DFT (PBEsol) predicts that NbWMo [P3m1] has a V/N of 16.1 Å3/atom.
LDA (VWN) gives Hf1 N3 Ta1 Ti1 [Imm2, no. 44] a near-Fermi-level density of states (DOS, window half-width ≈ 0.2 eV) of 0.375 states/eV per atom.